When Au3Ni2Y [F-43m] is calculated with r2SCAN, the heat of formation is -0.46 eV per atom.
When Fe12Mo12C5 [F-43m] is calculated with r2SCAN, the volume is 12.2 A^3/atom.
When RuCr2Sb6 [P21/c] is calculated with r2SCAN+rVV10, the maximum local magnetic moment is 2.88 μ_B, the μ0M is 0.00 T and the min(E_non-FM) − EFM is -81 meV per magnetic atom.
We ran r2SCAN on Ru4Fe3Cr [P4/mmm] and found that its crystallographic density Dx is 9.89 g/cc, its ΔE vs. competing phases is 83 meV atom⁻¹, its cohesive energy of the solid is 5.25 eV per atom and its N(EF) is 0.82 per eV per atom.
When CoHf2Se6 [R-3m] is calculated with r2SCAN+rVV10, the computed band gap is 0.00 eV.
When Mo2Ba3As4 [Cm] is calculated with r2SCAN, the magnetic moment per atom is 0.00 μB/atom.
We ran HSE06 on B2CO5 [Cmc21] and found that its computed direct gap Eg^dir is 9.72 eV.
When MoMg3O6 [R3] is calculated with AFQMC on cohesion (against r2SCAN), the auxiliary-field quantum Monte Carlo correction to the cohesive energy is -0.06 eV per atom.
We ran r2SCAN+rVV10 on the NO2 (02-21) surface [R-3] (remark: perhaps lowered by a distortion) and found that its γ_surf is 0.05 J/m².
When the Sc2MgNa2Te5 (01-12) surface [P3m1] is calculated with r2SCAN+rVV10, the γ_surf is 0.54 J/m².
When AlCrSi2 [Cmcm] is calculated with r2SCAN, the heat of formation is -0.04 eV per atom.
When VYI5 [C2/m] is calculated with r2SCAN+U+rVV10, the crystallographic density Dx is 4.84 g/cc and the ΔE vs. competing phases is 8 meV atom⁻¹.